## SiI(CH3)3 adsorbed on Cu(111)
rev-vdW-DF2 results
remark: this method missed its lab check
binding energy to the surface (negative if bound): -0.67 eV
formation energy relative to CH₄(g), SiH₄(g), HI(g) and H₂(g): -0.88 eV

## O at an interstitial site in amorphous In-Ga oxide (In:Ga = 3:1 at. ratio)
HSE06 (relaxed in HSE06) results
remark: a learned potential made the glass; not checked against measurements, and a related check on crystals missed
standard deviation over sites of the effective correlation energy U: 0.33 eV

## the reaction IrO2* → IrO* + O* on Ir(211)
harmonic transition-state theory on r2SCAN+rVV10//rev-vdW-DF2 results
remark: the same calculation in rev-vdW-DF2 missed its lab check on barriers
base-10 logarithm of the forward reaction rate constant in s⁻¹ at 200 °C: 8.0
base-10 logarithm of the forward reaction rate constant in s⁻¹ at 300 °C: 9.0
base-10 logarithm of the forward reaction rate constant in s⁻¹ at 400 °C: 9.6
common logarithm of the rate constant of the back reaction in s⁻¹ per site, at 300 °C and unit coverages: 0.8

## slab model of the monoclinic HfO₂ (110) surface (P21/c, free-standing, 8 cation layers), double-sided H₂O adsorption, 4 per side per 38 Å² cell
r2SCAN on r2SCAN+rVV10 geometries results
remark: not checked against measurements; some molecules are loosely bound and turn easily; sensitive to the arrangement of H
absolute electrostatic potential energy difference between the vacuum regions on either side of the slab: 0.01 eV

## bixbyite In2O3 [Ia-3], Mn on In's site, charge 0, spin 2, on the In site with 6 O at a mean 2.19 Å, about C2 symmetry, nucleus: In with 6 O at 2.14 to 2.25 Å, 3.39 Å from the atom with the most spin, mean of 2 alike
r2SCAN on HSE06 geometries results
remark: the isotropic part lacks core polarization
¹¹⁵In isotropic hyperfine constant: 9.99 MHz
axial hyperfine parameter b for indium-115 (with A∥ = a + 2b): 0.48 MHz

## rhodium aluminide [Pm-3m], (110) antiphase boundary, 1/2[1-11] shift plus lateral slip off the ideal position, plane biaxially compressed by 2%
RPBE on r2SCAN geometries results
remark: the same calculation in r2SCAN missed its lab check
fault energy per unit area: 552 mJ/m²

## gas-phase dissociation BH(NEt2)⁺ → B(NEt2) + H⁺
ωB97M-V//ωB97X-D3(BJ) results
remark: not checked against measurements
reaction energy for dissociation at 0 K: 10.38 eV

## the reaction Si(CH3)(OC(CH3)(CHC(CH3)(O)))* → acac* + SiCH3* on Ru(0001), acac: acetylacetonate
r2SCAN+rVV10//rev-vdW-DF2 results
remark: the same calculation in rev-vdW-DF2 missed its lab check
energy barrier for the surface reaction from the adsorbed initial state: 0.48 eV

## gaseous GeCl3(OiPr), name: trichloro(isopropoxy)germane
binary-encounter-Bethe (BEB) theory on Hartree-Fock orbitals with an ωB97M-V threshold results
remark: not checked against measurements
total electron ionization cross section at 100 eV: 19.7 Å²
total electron ionization cross section at 200 eV: 15.7 Å²
total electron ionization cross section at 500 eV: 9.18 Å²
total electron ionization cross section at 1000 eV: 5.55 Å²

## parallel bilayer of PtS2 sliding from AbC AbC to AbC BcA stacking, site order: bottom to top, uppercase = anion
rev-vdW-DF2 results
remark: not checked against measurements
unit-cell parameter frozen at the single-layer value: 3.547 Å

## subsurface interstitial B under the ferromagnetic Co(0001) surface, 2.1 B/nm², most stable site at depth ≤ 2.15 Å
rev-vdW-DF2 results
wavenumber ν̃ of the lowest of three localised boron vibrations in a static lattice: 406 1/cm
ν_mid(B) (middle of 3 modes, fixed host): 443 1/cm
highest of the three B normal-mode frequencies in a rigid host: 659 1/cm

## diamond cubic Si [Fd-3m], Tl on Si's site, net spin 1 μB at charge 0 and 0 μB at charge -1
HSE06 results
remark: such energies were too low in their lab check
vertical emission energy for radiative capture of an electron by the defect in charge state 0: 0.81 eV
optical ionization energy (vertical) for hole detrapping from charge 0: 0.33 eV